First-principles data

GaAl<sub>3</sub>AsSb<sub>3</sub> (#156) (+2% equibiaxial strain in (10-10), other strain components zero) was studied in PET-OMAD-S (machine-learned potential), where its E<sub>strained</sub> − E<sub>unstrained</sub> equals 8.534 meV per atom and its mean in-plane stress σ<sub>∥</sub> (positive = tensile) equals 2.362 GPa.
CaCoRuGe2 (I-4m2) (+1.6% uniaxial strain along [001]) was studied in MACE-MPA-0 (machine-learned potential), where its E<sub>strained</sub> − E<sub>unstrained</sub> equals 1.182 meV per atom and its uniaxial tensile stress (negative in compression) equals 1.354 GPa.
CuInSn6 (R-3) (-3.6% uniaxial strain along [1-100], other dimensions held) was studied in DFT (LDA) (remark: doubtful), where its E<sub>strained</sub> − E<sub>unstrained</sub> equals 9.459 meV per atom.
RuCu<sub>3</sub>Al<sub>3</sub> (#160) (uniaxial strain ∥ [11-20]: +1%) was studied in PET-MAD-S 1.6 (machine-learned potential), where its E<sub>strained</sub> − E<sub>unstrained</sub> equals 0.463 meV per atom and its uniaxial tensile stress (negative in compression) equals 1.099 GPa.